Calculations on CoBr2 (Pnnm) with r²SCAN+U yield a maximal altermagnetic spin-splitting energy of 0.30 eV, an avg. altermagnetic splitting ΔE_avg of 0.052 eV and a stabilization energy of the best altermagnetic state over the best non-altermagnetic state of 11.4 meV per magnetic atom.
With r²SCAN+U, we obtain for CrF3 (P6322) a maximal altermagnetic spin-splitting energy of 0.13 eV and a stabilization energy of the best altermagnetic state over the best non-altermagnetic state of 4.3 meV per magnetic atom.
With r²SCAN+U, we obtain for AlCr3O6 (P2) a maximal altermagnetic spin-splitting energy of 0.14 eV, an avg. altermagnetic splitting ΔE_avg of 0.024 eV and a stabilization energy of the best altermagnetic state over the best non-altermagnetic state of 8.0 meV per magnetic atom.
With r²SCAN+U, we obtain for RbFe2F6 (Pnma) a maximal altermagnetic spin-splitting energy of 0.00 eV, an avg. altermagnetic splitting ΔE_avg of 0.001 eV and a stabilization energy of the best altermagnetic state over the best non-altermagnetic state of 2.6 meV per magnetic atom.
Calculations on FeCrO(PO4) (C2/c) with r²SCAN+U yield a maximal altermagnetic spin-splitting energy of 0.61 eV, an avg. altermagnetic splitting ΔE_avg of 0.088 eV and a stabilization energy of the best altermagnetic state over the best non-altermagnetic state of 15.3 meV per magnetic atom.
Calculations on Ni2(AsO4)F (I41/amd) with r²SCAN+U yield a maximal altermagnetic spin-splitting energy of 0.41 eV, an avg. altermagnetic splitting ΔE_avg of 0.080 eV and a stabilization energy of the best altermagnetic state over the best non-altermagnetic state of 0.1 meV per magnetic atom.
With r²SCAN+U, we obtain for Ni2FeOF5 (Pmn21) a maximal altermagnetic spin-splitting energy of 0.03 eV, an avg. altermagnetic splitting ΔE_avg of 0.002 eV and a stabilization energy of the best altermagnetic state over the best non-altermagnetic state of 3.0 meV per magnetic atom.
With r²SCAN+U+rVV10, we obtain for Co2O(SO4) (I41/amd) a maximal altermagnetic spin-splitting energy of 0.22 eV, an avg. altermagnetic splitting ΔE_avg of 0.048 eV and a stabilization energy of the best altermagnetic state over the best non-altermagnetic state of 0.6 meV per magnetic atom.
With r²SCAN, we obtain for FeRuO4 (I41md) a maximal altermagnetic spin-splitting energy of 0.67 eV, an avg. altermagnetic splitting ΔE_avg of 0.124 eV and a stabilization energy of the best altermagnetic state over the best non-altermagnetic state of 46.8 meV per magnetic atom.
With r²SCAN, we obtain for high-pressure cubic PdF2 a maximal altermagnetic spin-splitting energy of 0.26 eV, an avg. altermagnetic splitting ΔE_avg of 0.043 eV and a stabilization energy of the best altermagnetic state over the best non-altermagnetic state of 2.9 meV per magnetic atom.
Calculations on Li2MnO2 (I212121) with r²SCAN yield a maximal altermagnetic spin-splitting energy of 0.32 eV, an avg. altermagnetic splitting ΔE_avg of 0.089 eV and a stabilization energy of the best altermagnetic state over the best non-altermagnetic state of 23.2 meV per magnetic atom.
With r²SCAN, we obtain for BaRu2O5Cl2 (C2) a maximal altermagnetic spin-splitting energy of 0.30 eV, an avg. altermagnetic splitting ΔE_avg of 0.060 eV and a stabilization energy of the best altermagnetic state over the best non-altermagnetic state of 0.6 meV per magnetic atom.
Calculations on Fe2Br5F (C2/c) with r²SCAN+U+rVV10 yield a maximal altermagnetic spin-splitting energy of 0.19 eV, an avg. altermagnetic splitting ΔE_avg of 0.036 eV and a stabilization energy of the best altermagnetic state over the best non-altermagnetic state of 3.2 meV per magnetic atom.
Calculations on NaMnO2 (I41/a) with r²SCAN yield a maximal altermagnetic spin-splitting energy of 0.38 eV, an avg. altermagnetic splitting ΔE_avg of 0.126 eV and a stabilization energy of the best altermagnetic state over the best non-altermagnetic state of 0.0 meV per magnetic atom.
Calculations on Cu(OH)F (Pna21) with r²SCAN yield a maximal altermagnetic spin-splitting energy of 0.21 eV, an avg. altermagnetic splitting ΔE_avg of 0.032 eV and a stabilization energy of the best altermagnetic state over the best non-altermagnetic state of 1.3 meV per magnetic atom.
Calculations on NaPrMn2O6 (Imm2) with r²SCAN yield a maximal altermagnetic spin-splitting energy of 0.21 eV, an avg. altermagnetic splitting ΔE_avg of 0.030 eV and a stabilization energy of the best altermagnetic state over the best non-altermagnetic state of 5.1 meV per magnetic atom.